Formula, Space group, Case, Theory, Remark, Result
TiWAlSn₃, Cc, -, revTPSS, -, mean density of states in a window of roughly ±0.4 eV centred on EF 0.565 states/eV per atom
IrAl, P3m1, "neutral V_Ir (site 1 of 4), under -3% of biaxial strain in the (0001) plane, 32-atom cell", GGA-PBE, -, mean density of states in a window of roughly ±0.4 eV centred on EF 0.529 states/eV per atom
TiPt₃Si₃Ge, Pm, -, r²SCAN, -, mean density of states in a window of roughly ±0.4 eV centred on EF 0.442 states/eV per atom
TiTa2NbC4, P2/m, "Hf substituting for Ta (site 2 of 2), 25% Hf", LDA, -, mean density of states in a window of roughly ±0.4 eV centred on EF 0.322 states/eV per atom
SnSi5Ge5C, Pm, "In substituting for Si (site 1 of 5), 1 in 10", GGA-PBE, -, mean density of states in a window of roughly ±0.4 eV centred on EF 0.121 states/eV per atom
Mo₂Pt₃Au₃, P4mm, "Zn_Au (next to 4 Au, 4 Mo and 4 Pt), 16.7% Zn", GGA-PBE, -, mean density of states in a window of roughly ±0.4 eV centred on EF 1.464 states/eV per atom
cubic perovskite BaMoO₃, Pm3̄m, "neutral V_Mo, 35-atom cell", LDA, -, mean density of states in a window of roughly ±0.4 eV centred on EF 0.346 states/eV per atom
SnSi₂Ge₃, P3m1, "neutral V_Ge (next to 4 Si), 24-atom cell", WC, -, mean density of states in a window of roughly ±0.4 eV centred on EF 0.230 states/eV per atom
bcc In, -, "Ag_In, 1 in 32", GGA-PBEsol, doubtful, mean density of states in a window of roughly ±0.4 eV centred on EF 0.475 states/eV per atom
rocksalt ZrN, Fm3̄m, "neutral Oᵢ, 32-atom cell", GGA-PBEsol, -, mean density of states in a window of roughly ±0.4 eV centred on EF 0.330 states/eV per atom
FePt₂Ni, R3m, -, revPBE, -, mean density of states in a window of roughly ±0.4 eV centred on EF 1.008 states/eV per atom; DOS spin polarization near EF -42.26 %; largest atomic spin magnetic moment 2.963 μB
Ba3P, P-31m, "La substituting for Ba, 1 in 18", GGA-PBEsol, -, mean density of states in a window of roughly ±0.4 eV centred on EF 1.438 states/eV per atom